DFT results

* ringwoodite (Mg₂SiO₄), ε_[111] = +1.5%, uniaxial: r2SCAN meta-GGA energy relative to the unstrained cell 2.053 meV/atom, uniaxial stress, positive in tension 5.065 GPa
* delafossite AgAlO₂ [No. 166], (101̄0) biaxial strain, ε = +0.75%: r2SCAN meta-GGA energy relative to the unstrained cell 1.586 meV/atom, mean in-plane stress, positive in tension 3.203 GPa
* Mg₃V₂O₈ [No. 64], (100) biaxial strain, ε = +0.5%: MACE-MPA-0 (machine-learned potential) energy relative to the unstrained cell 0.416 meV/atom, mean in-plane stress, positive in tension 1.155 GPa
* Al₂NP [No. 156], (112̄0) biaxial strain, ε = +1.6%: r2SCAN meta-GGA energy relative to the unstrained cell 6.052 meV/atom, mean in-plane stress, positive in tension 4.141 GPa
* BaSrSe₂O₆ [No. 148], ε_[11̄00] = +1%, uniaxial: r2SCAN meta-GGA energy relative to the unstrained cell 0.332 meV/atom, uniaxial stress, positive in tension 0.602 GPa
* AgCuZnSiSe₄ [No. 82], biaxially strained by +1% in the (100) plane, cell otherwise fixed: PET-MAD-S 1.6 (machine-learned potential) energy relative to the unstrained cell 1.830 meV/atom, mean in-plane stress, positive in tension 1.270 GPa
* ZrS₂ [No. 186], ε_[112̄0] = +1%, uniaxial: PET-OMat-S+D3(BJ) (machine-learned potential) energy relative to the unstrained cell 0.839 meV/atom, uniaxial stress, positive in tension 1.216 GPa
* Cd2ZnTe3 [P3m1], +1% biaxial strain in the (0001) plane, other dimensions held: SevenNet-0 (machine-learned potential) energy relative to the unstrained cell 1.666 meV/atom, mean in-plane stress, positive in tension 0.772 GPa
* hexagonal Ga₂S₃ [No. 169], (0001) biaxial strain, ε = -2%: r2SCAN meta-GGA energy relative to the unstrained cell 4.551 meV/atom, mean in-plane stress, positive in tension -1.778 GPa
* CuGa₂AsS₂ [No. 119], uniaxially strained by +2% along [100], zero transverse strain: r2SCAN meta-GGA energy relative to the unstrained cell 3.458 meV/atom, uniaxial stress, positive in tension 2.775 GPa
* Heusler TiCo2Al [Fm-3m], +2.4% biaxial strain in the (001) plane: SevenNet-0 (machine-learned potential) energy relative to the unstrained cell 5.461 meV/atom, mean in-plane stress, positive in tension 3.178 GPa
* Hg₃ZnSeTe₃ [No. 25], biaxially strained by +2.4% in the (001) plane, cell otherwise fixed: r2SCAN meta-GGA energy relative to the unstrained cell 10.32 meV/atom, mean in-plane stress, positive in tension 2.023 GPa
* B₂PAs [No. 26], biaxially strained by +2.4% in the (001) plane, cell otherwise fixed: DFT (PBEsol) energy relative to the unstrained cell 18.33 meV/atom, mean in-plane stress, positive in tension 9.285 GPa
* Ge2SiN4 [Fd-3m], +2% biaxial strain in the (111) plane: r2SCAN meta-GGA energy relative to the unstrained cell 15.68 meV/atom, mean in-plane stress, positive in tension 12.92 GPa
* RbInO2 [R-3m], +1.5% uniaxial strain along [0001]: BEEF-vdW energy relative to the unstrained cell 1.429 meV/atom, uniaxial stress, positive in tension 2.057 GPa
* Pb₃SeTe₂ [No. 71], (001) biaxial strain, ε = +2%: r2SCAN meta-GGA energy relative to the unstrained cell 6.838 meV/atom, mean in-plane stress, positive in tension 1.602 GPa